Calculated properties

Rb-K-Cu-Bi compound RbK4CuBi2 (#166) by r²SCAN => CBM effective mass 0.17 m_e
ordered In0.3Ga0.1Al0.6As0.6Sb0.4 (#5), +2% uniaxial strain along [100] by GGA-PBEsol => CBM effective mass 0.05 m_e
C8H7AsO2 (P21) by r²SCAN => CBM effective mass 2.73 m_e
potassium lead cobalt hydride (KPbCoH6) (#8) by HSE (remark: doubtful) => CBM effective mass 0.86 m_e
indium sulfide (InS) (#58), +1% uniaxial strain along [001] by GLLB-SC => CBM effective mass 0.53 m_e [experimental value: unstrained InS (orthorhombic, Pnnm): electron mass = 0.4 m_e]
zirconium platinum nickel germanide (Zr3Pt2NiGe3) (#156), -0.5% biaxial strain in the (11-20) plane by GGA-PBEsol (remark: doubtful) => CBM effective mass 1.14 m_e
CuGaO6Si2 (#146) by TASK => CBM effective mass 0.41 m_e
In3GaS4 (Cm), -2% biaxial strain in the (100) plane by r2SCAN+D3(BJ) => CBM effective mass 0.21 m_e
N (Immm), at 6 GPa by rev-vdW-DF2 => CBM effective mass 1.26 m_e
potassium strontium antimonide (KSrSb) (#194) by r²SCAN => CBM effective mass 0.33 m_e
PbAs2O6 (P-31m), at 7.5 GPa by GLLB-SC => CBM effective mass 0.41 m_e
Cd3Be5Te8 (R3m) by BEEF-vdW => CBM effective mass 0.19 m_e
indium zirconium tin fluoride (In2ZrSnF10) (#12) by r²SCAN (remark: doubtful) => CBM effective mass 1.00 m_e
C2Cl4N3P (#63), -1% uniaxial strain along [001] by r2SCAN+rVV10 => CBM effective mass 3.78 m_e
C4Cl3CoGeO4 (#146), at 2 GPa by HSE06+D3(BJ) => CBM effective mass 1.79 m_e
scandium manganese fluoride (ScMnF5) (#15) by HSE => CBM effective mass 0.70 m_e
IO6SrTl (#149) by MN15-L => CBM effective mass 0.38 m_e
CsNa2P (Fm-3m) by PBEsol+D3 => CBM effective mass 0.32 m_e
Pb5SSe3Te (R3m) by GGA-PBEsol (remark: doubtful: the gap is so narrow that the bands may be inverted) => CBM effective mass 0.11 m_e
C2H2N2Se (#62) by r2SCAN+D3(BJ) => CBM effective mass 1.63 m_e
fcc Ar (Fm-3m), +1.6% biaxial strain in the (111) plane by SCAN+rVV10 => CBM effective mass 0.54 m_e [experimental value: unstrained Ar (solid, Fm-3m): electron mass = 0.45 m_e (from Wannier series of CH3I impurity, impurity exciton spectra)]
Br4Cl2Cs2Ti (#139) by BLYP => CBM effective mass 1.94 m_e
ordered In0.25Ga0.5Al0.25As (#82) by SCAN => CBM effective mass 0.06 m_e
R-Nb2O5 by r2SCAN+rVV10 => CBM effective mass 0.65 m_e [experimental value: Nb2O5 (phase not stated): electron mass = 3 m_e (density-of-states)]